- clean Ru(0001) surface, reaction Hf(NO3)4 → HfN4O12* (with its ring open) at a full inhibitor layer of acetic acid (bound by AcOH → C2H3O2* + ½ H2; 7.6 per nm²), lateral cell area: 1.57 nm²: r2SCAN+rVV10 (remark: an inhibitor lifts off the surface, over an unknown barrier; includes a rearrangement of the surface; the inhibitors move aside, over an unknown barrier) reacting N-O distance at the transition state 1.67 angstrom, reacting N-Ru distance at the transition state 2.50 angstrom, reacting O-Ru distance at the transition state 1.87 angstrom
- hydroxylated alpha-Al2O3 (0001) carrying 15.3 × 10¹⁴ bridging OH/cm², band of the bend of OH bonded to two Al (the 3rd highest in wavenumber of 4 such; 2 modes per cell) at the reacting site after the step O-H* + MoOCl4 → O-MoOCl3* + HCl, lateral cell size 1.4 nm²: r2SCAN+rVV10 (remark: such values missed their lab check in r2SCAN+rVV10; the product may have lower forms; less sure, as it couples to atoms that were held) intensity-weighted mean harmonic frequency 838 cm-1
- a-InGaZnO4 (6.9 OH/nm²), O atom (in HOZn; bonded to H and Zn, and to Zn of the surface) of the adsorbed product of the step O-ZnEt* + H2O → O-Zn(OH)* + C2H6 (earlier: ZnEt2 binds at O-H and loses Et as C2H6), surface coverage 0.86 nm⁻²: HSE06 ΔSCF on r2SCAN+rVV10 geometries (remark: its lab check passed, but had no case like this; one small patch, and a learned potential made the glass; the surface is metastable, as it has a lower form; the product may have lower forms) BE(O 1s) relative to E_vac of the surface prior to adsorption (single-line experimental calibration) 536.70 eV, O 1s BE shift from the substrate signal 2.17 eV
- thermal ALD of Ni2Si on Ni-terminated δ-Ni2Si(100) (axes b < a < c) from Ni(iPr-amd)2, then SiH4, doses: 10 Pa for 2 s then 100 Pa for 10 s, with 5 s purges, iPr-amd: N,N'-diisopropylacetamidinate: a mean-field microkinetic model on optB88-vdW//rev-vdW-DF2 (worse than guessing on published processes) (remark: this model missed its lab check; growth from the precursor alone may be false; the model has no sink for the precursor's carbon, so any that stays limits growth; saturation is unsure, as dense layers rebuild the surface; unlimited, CVD-like growth from an endless supply of gas, off the film's composition, with solid C favoured; the precursor alone deposits more if its residues can form a compound) net areal density of Ni atoms added per cycle at 300 °C 130 atoms/nm², net areal density of Si atoms added per cycle at 300 °C 260 atoms/nm²
- reaction HCl* + O* → OH* + Cl* on Al-terminated Al3Ti(110): optB88-vdW//rev-vdW-DF2 (remark: not checked against measurements) ΔrE for separately adsorbed species -0.55 eV
- polar Pca2₁ ZrO2 with cation-site Nb and anion-site N fractions of 3.12% and 1.56% respectively, zero stress, single Zr31NbO63N SQS, single domain, axis 1 ∥ long axis, axis 3 ∥ P (fluorite reference): r2SCAN+rVV10 (remark: not checked against measurements) piezoelectric coefficient e33 -1.65 C m⁻², piezoelectric coefficient e31 -1.88 C m⁻², piezoelectric coefficient e32 -2.02 C m⁻², piezoelectric coefficient e15 -0.30 C m⁻², piezoelectric coefficient e24 0.77 C m⁻²
- CH3CH2OH* → CH2CH2OH* + H* on Co(0001): rev-vdW-DF2 (remark: not checked against measurements) ΔrE for separately adsorbed species 0.11 eV
- GaAs(100)-(2×2), ending in As dimers with one H each, surface As atom (bonded to 2 Ga and As; level with the surface's top heavy atom; one of 4 alike): PBEsol ΔSCF on r2SCAN+rVV10 geometries (remark: its lab check passed, but had no case like this; its calibration, in a metal, may not carry over) As 3d5/2 BE (vs. E_vac, one-point calibration to experiment) 45.62 eV
- a-In–Ga–Zn–O with cation ratio In:Ga:Zn = 1:2:1, O atom (of a hydroxyl; neighbours Zn at 2.02 Å (which has 5 O), Zn at 2.19 Å (4 O), In at 2.21 Å (5 O); H at 0.978 Å; 0.98 Å from the defect) at interstitial H (charge +1; as a hydroxyl; nearest metals Zn at 2.3 Å, Ga at 2.5 Å, In at 2.7 Å, Zn at 2.8 Å and Ga at 3.0 Å): r2SCAN with half a core hole (remark: such values missed their lab check; a learned potential made the glass; includes a lasting rearrangement of the glass) chemical shift of the O K absorption edge onset vs. the same atom with the defect absent 1.98 eV, shift in the center of gravity of the O K-edge absorption relative to the same atom without the defect 1.21 eV
- gas-phase reaction BiH2(iPr) → BiH2 + iPr: ωB97M(2)//PBE0-D3(BJ) (remark: not checked against measurements) bond dissociation enthalpy at 298 K 186.7 kJ/mol
- Si(100)-(2×1) with each dimer carrying OH on one atom and H on the other, OH always on the same side of the row, reaction O-H* + O-HfCl3* → (O)2HfCl2* + HCl (later ligand exchange; following O-H* + HfCl4 → O-HfCl3* + HCl; the grafted Hf is bonded to one O and one OH of the surface), 1.18 nm² slab cell: ωB97M-V//r2SCAN+rVV10 (remark: not checked against measurements) energy change of reaction, final state = separated products 0.84 eV, ΔEr to the adsorbed product state, prior to desorption 0.39 eV, energy needed to release the adsorbed product into the gas phase 0.45 eV
- clean Rh(111) surface, C atom (in C4H9S; bonded to 2 H, C and S) of reacted BuSH (split into C4H9S (on Rh) and H (on Rh)), surface coverage 1.01 nm⁻²: PBEsol ΔSCF on r2SCAN+rVV10 geometries (remark: not checked against measurements; other products may be lower) core-level C 1s binding-energy shift (relative to C bonded to 2 H, C and S in gaseous BuSH, after adding the adsorbate-free surface's work function) -1.21 eV
- α-cristobalite SiO2(101) surface with 4.9 single silanol groups per nm², N atom (in C6H14NSi; bonded to 2 C and Si; accepting an H bond from O) of the adsorbed product of the step O-H* + SiMe3(NC4H8) → O-SiMe2(NC4H8)* + CH4, surface coverage 0.61 nm⁻²: r2SCAN on r2SCAN+rVV10 geometries (remark: the product may have lower forms) net Bader charge of the nitrogen atom in the ground state -1.48 e, N Bader charge (core-hole state, incl. hole charge) -1.31 e, screening electrons gained by the adsorbate with the core hole (Bader count, which overstates charge transfer) 0.14
- Al(CH3)Cl2 adsorbed on an aluminum-terminated γ-TiAl(110) slab: RPBE//rev-vdW-DF2 (remark: the same calculation in rev-vdW-DF2 missed its lab check on binding energies) ΔG_ads (harmonic approximation, 200 °C, 10 Pa) 0.35 eV, ΔG_ads (harmonic approximation, 300 °C, 10 Pa) 0.62 eV, ΔG_ads (harmonic approximation, 400 °C, 10 Pa) 0.88 eV
- adatom on Mo(110), reaction Mo* + 3 CO(g) → Mo(CO)3(g) at the added Mo atom (originally bonded to 4 Mo), lateral cell area of 1.75 nm²: RPBE//r2SCAN+rVV10 (remark: not checked against measurements) ΔE_overall per atom removed -0.81 eV
- a shorted capacitor of polar (Pca21) ZrO2 (111) between N-ended VN(111) electrodes, 6 cation planes thick, rock-salt VN strained to fit the film, abrupt single-domain model, polarization counted from cubic fluorite: spin-polarized r2SCAN+rVV10 on geometries relaxed without spin (remark: the same calculation in HSE06 missed its lab check; the electrode is strained by up to 6.5%; an electrode reconstructed) n-type SBH (polarization away from the interface) 1.12 eV, EC − EF at the interface that the polarisation points towards 1.51 eV, p-type Schottky barrier with polarisation pointing away from the interface 3.28 eV, Φp (P pointing toward the interface) 2.90 eV